{"formula": "SrPtZn", "sg": "P4/nmm", "xc": "HSE06 hybrid DFT", "remark": "doubtful: it includes the strain energy of another functional's geometry", "ΔH_f [eV per atom]": -0.73}
{"formula": "TiRu6Al5 intermetallic", "sg": "No. 65", "xc": "r2SCAN meta-GGA", "mean atomic volume [A^3/atom]": 13.5}
{"formula": "Fe5Al4Si (iron aluminum silicide)", "sg": "No. 123", "xc": "PBEsol+DMFT", "largest screened d-shell local moment in the paramagnetic phase [Bohr magnetons]": 0.572, "largest instantaneous d-shell magnetic moment [Bohr magnetons]": 1.719, "quasiparticle mass renormalisation": 1.612}
{"formula": "rutile MgF2", "sg": "No. 136", "case": "(110) surface plane, 16.4 Å film", "xc": "DFT-LDA", "E_vac − E_CBM [eV]": 3.39}
{"formula": "Pt7Ag5", "sg": "Pmm2", "case": "neutral Pt vacancy (site 2 of 5), 36-atom cell", "xc": "r2SCAN+SOC", "DOS near E_F (about ±0.4 eV) [states/eV per atom]": 0.663}
{"formula": "CuIn3 intermetallic", "sg": "No. 11", "case": "(010) surface plane, 11.8 Å film", "xc": "HSE06 hybrid DFT", "workfunction [eV]": 4.01}
{"formula": "Rh2B", "case": "(001) film, about 8 Å thick", "xc": "optB88-vdW", "DOS near E_F (about ±0.2 eV) [states/eV per atom]": 1.033}
{"formula": "CuInSbS4", "sg": "No. 74", "xc": "GGA-PBEsol", "ΔH_f [eV per atom]": -0.38}
{"formula": "LaCo2As2", "sg": "I4/mmm", "case": "(101) surface, 7.5 Å film", "xc": "optB86b-vdW", "remark": "doubtful: it includes the strain energy of another functional's geometry", "surface energy [J/m^2]": 1.22}
{"formula": "In3GaAs3Sb", "sg": "No. 6", "case": "Cd_In defect (next to 2 As and 2 Sb), 1 in 12", "xc": "r2SCAN+rVV10+SOC", "remark": "doubtful: it includes the strain energy of another functional's geometry", "energy of substitution [eV]": 0.68}
{"formula": "Pt5Ni4Cu", "sg": "P4/mmm", "xc": "r2SCAN meta-GGA", "cell parameter a [Å]": 2.720, "unit-cell parameter c [Å]": 17.83, "calculated density [g/cc]": 16.03, "⟨d_NN⟩ [Å]": 2.615, "shortest interatomic distance d_min [Å]": 2.603}
{"formula": "Ca3UO6", "sg": "R-3", "case": "neutral H interstitial, 40-atom cell, from the pure elements", "xc": "GGA-PBEsol", "defect formation enthalpy ΔH_f [eV]": 0.41}
{"formula": "Co2Pt intermetallic", "case": "(001) film, about 11 Å thick, with Ni for the outermost Co", "xc": "r2SCAN meta-GGA", "magnetic moment [μB/atom]": 1.24}
{"formula": "Rh2Sn3Pb intermetallic", "sg": "No. 42", "xc": "CHGNet 0.3.0 (machine-learned potential)", "E_mix (ref. RhSn2 and RhPb2, both I4/mcm) [meV/atom]": -35.22}
{"formula": "Ni5Pt3Sn8", "sg": "C2/m", "xc": "AM05", "DOS near E_F (about ±0.4 eV) [states/eV per atom]": 0.430}
{"formula": "Pd14PtAu18 intermetallic", "sg": "No. 12", "xc": "GAM", "DOS near E_F (about ±0.4 eV) [states/eV per atom]": 0.623}